First-principles data

The (101) surface of SrAgGa6 (P4/mmm) (ending in half a plane of Sr over Ga) was studied in r²SCAN, where its scalar surface stress ½ Tr f (positive if tensile) equals 0.6 N/m.

Within r2SCAN with HSE06 band edges, manganese replacing lithium in B₆F₂Li₂O₉ (Cc) (site 4a at 0 0.04 0) is found to have a (2+/+) charge transition level above the VBM of 0.62 eV, a (2+/+) charge transition level below the CBM of 7.50 eV, a (+/-) charge transition level above the VBM of 5.69 eV, a (+/-) charge transition level below the CBM of 2.43 eV, a (-/3-) charge transition level above the VBM of 7.55 eV and a (-/3-) charge transition level below the CBM of 0.57 eV.